1. hydroxylated α-cristobalite SiO$_2$(101) with 4.9 single silanols per nm², reaction O-Hf(NEtMe)3* → O-HfH(NEtMe)2* + MeN=CHMe (β-hydride elimination; following O-H* + Hf(NEtMe)4 → O-Hf(NEtMe)3* + HNEtMe; the grafted Hf is bonded to one O and one OH of the surface), 1.63 nm² cell: r2SCAN+rVV10 bond distance of the new Hf-H bond in the product state 1.93 Å
2. hydroxylated monoclinic HfO$_2$(-111) with 2.3 terminal and 2.3 bridging OH/nm², reaction O-Hf(NEtMe)3* → O-HfH(NEtMe)2* + MeN=CHMe (β-hydride elimination; following O-H* + Hf(NEtMe)4 → O-Hf(NEtMe)3* + HNEtMe; the grafted Hf is bonded to two O of the surface), 1.31 nm² cell: r2SCAN+rVV10 bond distance of the new Hf-H bond in the product state 1.91 Å